hybrid DFT (HSE06) gives ordered Ba0.5Ca0.5Ga2O4 (Imm2) a calculated lowest direct band-gap energy E_dir of 4.931 eV. hybrid DFT (HSE06) predicts that BaSiSe3 (C2/m) has a calculated lowest direct band-gap energy E_dir of 3.347 eV. DFT-LDA predicts that lithium mercury bromide (Li2HgBr4) (I-42m) (1 GPa) has a calculated lowest direct band-gap energy E_dir of 2.188 eV. hybrid DFT (HSE06) gives W3Se2Te4 (P-6m2) a calculated lowest direct band-gap energy E_dir of 0.630 eV. DD-RSH-CAM predicts that ordered Ga0.2Al0.8P (I-4) (ε_biax = -1.6% in the (001) plane) has a calculated lowest direct band-gap energy E_dir of 2.640 eV. DD-RSH-CAM predicts that CaMg5Se6 (C2/m) (at 8 GPa) has a calculated lowest direct band-gap energy E_dir of 4.119 eV. DFT (r2SCAN) gives BeHgZnS3 (Imm2) (+1.5% biaxial strain in the (100) plane, other dimensions held) a calculated lowest direct band-gap energy E_dir of 1.564 eV. DD-RSH-CAM predicts that strontium magnesium oxide (SrMgO4) (C2) has a calculated lowest direct band-gap energy E_dir of 7.884 eV. M06-SX predicts that In3PS3 (Cm) (same cell size and shape as In3AsS3) has a calculated lowest direct band-gap energy E_dir of 1.651 eV. DSH gives ordered Mg0.4Cd0.6S0.8Se0.2 (R3m) (ε_biax = -0.75% in the (10-10) plane) a calculated lowest direct band-gap energy E_dir of 2.743 eV. SOGGA gives ordered Sr0.75Ca0.25F2 (I4/mmm) a calculated lowest direct band-gap energy E_dir of 6.880 eV. SCAN0 gives GaAlN2 (P4/mmm) (+3% uniaxial strain along [100]) a calculated lowest direct band-gap energy E_dir of 4.096 eV. hybrid DFT (HSE06) gives magnesium beryllium sulfide (Mg2BeS3) (Cc) (applied [010]–[001] shear of +4.5%) a calculated lowest direct band-gap energy E_dir of 4.626 eV. hybrid DFT (HSE06) predicts that intermetallic NbRu2Al (Fm-3m) (remark: doubtful) has a calculated lowest direct band-gap energy E_dir of 0.581 eV. hybrid DFT (HSE06) gives Ca4PI5 (C2/m) a calculated lowest direct band-gap energy E_dir of 3.059 eV, a hole effective mass (harmonic mean over directions) of 0.854 mₑ, a Hill-averaged shear modulus GH of 11.92 GPa, a VRH-averaged elastic modulus E of 29.25 GPa, a Poisson's ratio (Hill) of 0.226 and a longitudinal wave velocity of the polycrystalline aggregate of 2.997 km/s. hybrid DFT (HSE06) gives ordered Zn0.5Cd0.5GeAs2 (I-4) a calculated lowest direct band-gap energy E_dir of 0.711 eV. DD-r2SCANH gives lutetium scandium gallium nitride (LuSc2Ga2N5) (R-3m) a calculated lowest direct band-gap energy E_dir of 2.779 eV. HSE12 gives ordered Al0.75Ga0.25O (P1) (+1.2% uniaxial strain parallel to [001]) a calculated lowest direct band-gap energy E_dir of 4.000 eV. hybrid DFT (HSE06) gives ordered Ga2S2Te0.5Se0.5 (Imm2) a calculated lowest direct band-gap energy E_dir of 3.109 eV. ωB97X gives AgPN2 (I-42d) a calculated lowest direct band-gap energy E_dir of 9.341 eV. r2SCAN+SOC gives Zn3Be3Se5Te (P3m1) a calculated lowest direct band-gap energy E_dir of 2.020 eV. hybrid DFT (HSE06) gives Mg2HgSeTe2 (Cm) a calculated lowest direct band-gap energy E_dir of 1.889 eV. hybrid DFT (HSE06) gives ordered KTa0.5Nb0.5O3 (Imm2) ((010) biaxial strain, ε∥ = +2%, ε⊥ = 0) a calculated lowest direct band-gap energy E_dir of 3.703 eV. DFT-LDA gives strontium gallium selenide (SrGa4Se7) (C2/c) a calculated lowest direct band-gap energy E_dir of 0.700 eV. hybrid DFT (HSE06) predicts that ordered In0.8Al0.2Sb (I-4m2) (applied [110]–[001] shear of +0.75%) has a calculated lowest direct band-gap energy E_dir of 0.596 eV. hybrid DFT (HSE06) gives LiCuGa2Se2S2 (C2) ((010) biaxial strain, ε∥ = +2.4%, ε⊥ = 0) a calculated lowest direct band-gap energy E_dir of 2.339 eV, an elastic strain energy of 8.536 meV per atom and a mean in-plane stress σ∥ (positive = tensile) of 2.567 GPa. hybrid DFT (HSE06) predicts that hexagonal sodium phosphide has a calculated lowest direct band-gap energy E_dir of 1.103 eV. hybrid DFT (HSE06) gives ordered Sc0.2In0.6Ga0.2N (R3m) (ε_biax = -1.5% in the (0001) plane) a calculated lowest direct band-gap energy E_dir of 1.479 eV, an elastic strain energy of 6.384 meV per atom and a mean in-plane stress σ∥ (positive = tensile) of -4.814 GPa. hybrid DFT (HSE06) predicts that ordered Sc0.375In0.375Ga0.25N (P2/m) (ε_biax = +2.4% in the (010) plane) has a calculated lowest direct band-gap energy E_dir of 2.286 eV. SCAN+rVV10 gives Al6PAs2Sb3 (P3m1) a calculated lowest direct band-gap energy E_dir of 0.657 eV. hybrid DFT (HSE06) gives magnesium zirconium nitride (MgZrN2) (R-3m) (ε_biax = -2% in the (0001) plane) a calculated lowest direct band-gap energy E_dir of 2.934 eV. hybrid DFT (HSE06) predicts that cesium thallium chloride (Cs2TlCl3) (Immm) (ε_biax = +0.75% in the (001) plane) has a calculated lowest direct band-gap energy E_dir of 5.138 eV, an elastic strain energy of 0.327 meV per atom and a mean in-plane stress σ∥ (positive = tensile) of 0.171 GPa.